Task: estimate the r²SCAN result for MgZn2S2Se (I4mm).
Answer: density of states within about 0.2 eV of the Fermi level 0.068 states/eV per atom

Task: estimate the SevenNet-l3i5 (machine-learned potential) result for Fe4Pt6CoNi (P4/mmm) (at 6 GPa).
Answer: volume 13.3 Å³ per atom

Task: estimate the MACE-MPA-0 (machine-learned potential) result for VMnFeAl (F-43m).
Answer: volume 11.9 Å³ per atom

Q: What does MS-B86bl give for Co$_2$AgCu$_2$In (P3m1, no. 156) (remark: doubtful: it includes the strain energy of another functional's geometry)?
A: The formation energy is 0.25 eV per atom.